| formula | case | theory | remark | result |
|---|---|---|---|---|
| reaction Ir(C2H4)2(acac)* → Ir(C2H4)2* + acac* on Ir(211) precovered with 7.7 CO per nm² | 1.82 nm² cell, acac: acetylacetonate | harmonic transition-state theory on RPBE//rev-vdW-DF2 | the barrier may be too high, as the path starts above the reactants' lowest state; DFT didn't follow the whole path; may be too fast, as any rise to the separated fragments isn't counted; the reactant is unbound in this method, so this means little | log10 of the forward rate constant in s⁻¹ (200 °C) 4.0; log10 of the forward rate constant in s⁻¹ (300 °C) 5.6; log10 of the forward rate constant in s⁻¹ (400 °C) 6.7 |
| reaction Rh(EtCp)(cod)* → Rh(EtCp)* + cod* on Rh(211) precovered with 7.9 NH per nm² | 1.78 nm² cell, cod: 1,5-cyclooctadiene | harmonic transition-state theory on rev-vdW-DF2 | this method missed its lab check on clean surfaces' barriers; DFT didn't follow the whole path; may be too fast, as any rise to the separated fragments isn't counted | log10 of the forward rate constant in s⁻¹ (200 °C) -5.9; log10 of the forward rate constant in s⁻¹ (300 °C) -2.5; log10 of the forward rate constant in s⁻¹ (400 °C) -0.1; log10 of the reaction probability per collision from the gas (300 °C, if the layer doesn't block it) -12.7 |
| reaction Al(CH3)3* → Al(CH3)2* + CH3* on Ru(10-15) precovered with 2.4 Me-amd per nm² | 1.69 nm² cell, Me-amd: N,N'-dimethylacetamidinate | harmonic transition-state theory on rev-vdW-DF2 | this method missed its lab check on clean surfaces' barriers; an adsorbed state may be short-lived; it may split as it lands; the barrier may be far too high, as the path may not begin at the reactant's lowest pose; may be too fast, as any rise to the separated fragments isn't counted | log10 of the forward rate constant in s⁻¹ (200 °C) 7.5; log10 of the forward rate constant in s⁻¹ (300 °C) 8.5; log10 of the forward rate constant in s⁻¹ (400 °C) 9.1 |
| HCOOH* dissociation to HCOO* + H* on (CH3)3CN/Mo(110) with 2.9 (CH3)3CN species/nm² | 1.75 nm² cell | harmonic transition-state theory on rev-vdW-DF2 | this method missed its lab check on clean surfaces' barriers | log10 of the forward rate constant in s⁻¹ (200 °C) 10.3; log10 of the forward rate constant in s⁻¹ (300 °C) 10.8; log10 of the forward rate constant in s⁻¹ (400 °C) 11.1; log10 of the backward rate constant in s⁻¹ (300 °C, per site at unit coverages) -2.5 |